rhombohedral TmCuO2 (R-3m) / r2SCAN+U / formation enthalpy -2.76 eV/atom
monoclinic CeHfO4 (P2/c) / HSE06 / mean atomic volume 12.6 Å³/atom
tetragonal CuNiO2 (I41/amd) / HSEsol / mean atomic volume 9.1 Å³/atom
cubic VRe (Pm-3m) / r²SCAN / width of the spectral range with hyperbolic behavior 0.00 eV / C* value in CIELAB colour space 1 / CIE L* 79 / a* -1 / CIELAB b* 0.0 / minimum plasma energy over polarizations 5.47 eV
cubic TlAl3Te5 (P213) / r²SCAN / max. principal κL (300 K, BTE, r2SCAN) 0.52 W/m-K
hexagonal FeOF (P-6m2) / r2SCAN+U / computed Eg^dir 3.08 eV
Ba2ErPaO6 (C2/m) / r2SCAN+rVV10 / pressure dependence of the mean index of refraction d⟨n⟩/dP 1.99 10⁻³ per GPa / largest stress-optical coefficient 11.4 per TPa / highest AO figure of merit for longitudinal acoustic waves 1.15 10⁻¹⁵ s³/kg / largest Brillouin scattering figure of merit n⁷p²/ρv 102.2 10⁻⁹ m² s/kg
LiMgBr3 (R-3) / r2SCAN+rVV10 / computed bandgap energy 5.17 eV
rhombohedral NaAg3In4S8 (R-3m) / HSE06 / formation enthalpy -0.60 eV/atom
BeP2 (P21/c) / r²SCAN / G-modulus 68 GPa / Young's modulus of elasticity 162 GPa
monoclinic Sr2AgSc2Ge2VO12 (C2/c) / r²SCAN / magnetic moment per atom 0.00 μ_B/atom
cubic Mg3CdS4 (P-43m) / r²SCAN / bulk modulus 60 GPa